According to r2SCAN, with independent particles, Ga2HgAu2 [P6_3/mmc] has an imaginary part of the film's refractive index at 193 nm of 1.47, a real part of the film's complex refractive index at 193 nm of 0.91 and a thickness for OD 3 at 193 nm of 77 nm.
At the r²SCAN level, Au3CaSi [P4/nmm] shows a shear modulus of elasticity of 23 GPa and a Young's modulus of 65 GPa.
According to r²SCAN, Sc3ZnC [Imma] has an average volume per atom of 17.9 Å³ per atom.
According to r2SCAN+D4, Sb4TeSe2 [R-3m] has a shear modulus of elasticity of 21 GPa and a Young's modulus of 51 GPa.